Computed values

| Crystal | System | Method | Remark | log10(R_W(110)/R_Si3N4) for uptake at 150 °C | log10(R_W(110)/R_Si3N4) for uptake at 250 °C | log10(R_W(110)/R_Si3N4) for uptake at 350 °C |
|---|---|---|---|---|---|---|
| adsorbate-free W(110) against non-crystalline Si3N4 with 4.3 NH2 and 4.3 NH per square nanometre | initial uptake of Mo(CO)6 after the inhibitor (dimethylamino)trimethylsilane (100 Pa; a full layer wherever it stays), precursor at 10 Pa | transition-state theory on optB88-vdW//r²SCAN+rVV10 (no better than guessing on published processes) | r2SCAN+rVV10 missed its lab check on sticking probabilities; first steps on ideal surfaces, not a film's selectivity; one patch of a glass that a learned potential made; the slab has a lower form; this approach missed its lab check on selectivity; uptake on W(110) is rough | 8.2 | 6.3 | 5.0 |